Within r2SCAN+rVV10, NaLiBe₂N₂ (sodium lithium beryllium nitride) (Aea2) is found to have a mass per unit volume of 1.97 g/cm3, an energy above the lowest-energy combination of other phases of 29 meV/atom and a cohesive energy of 4.22 eV per atom.
LaAuSn (P63mc) was studied in HSE06, where its calculated band gap equals 0.0 eV.
Within r²SCAN, TlBa₂LaCu₂O₇ (Pmm2) is found to have a maximum local moment m_max of 0.49 Bohr magnetons, a magnetisation μ0M of 0.00 T and an E(lowest non-FM order) − E(FM) of -56 meV per magnetic atom.
NaMnSi₂O₆ pyroxene was studied in a test of r2SCAN's magnetic order (no splitting calculated), where its average altermagnetic splitting ⟨ΔE⟩ from HSE06 equals 0.000 eV.
Within r²SCAN, Ag₃SbCl₆ (C2/m) is found to have a magnetization M of 0.0 Bohr magnetons per atom.
Ba2BiScO6 (Fm-3m) was studied in r2SCAN+rVV10, where its ΔEf equals -2.8 eV per atom.
Li₂HfV₂O₅ (lithium hafnium vanadium oxide) (C2/m) was studied in r²SCAN, where its mass per unit volume equals 6.50 g/cm3, its energy above the lowest-energy combination of other phases equals 32 meV/atom and its cohesive energy equals 6.02 eV per atom.
Na3MgNbO5 (P1) was studied in HSE06, where its calculated band gap equals 5.5 eV.
MnPb₈O (manganese lead oxide) (P3m1) was studied in r²SCAN, where its ΔEf equals -0.3 eV per atom.
Within r2SCAN+U, CrOF (Pca2₁) is found to have a mass per unit volume of 4.64 g/cm3 and an energy above the lowest-energy combination of other phases of 63 meV/atom.
Ba2Sr3Mn5O15 (P4/mmm) was studied in r2SCAN+U, where its calculated band gap equals 0.7 eV.
Within HSE06, B2SeS (R3m) is found to have a calculated band gap of 2.8 eV.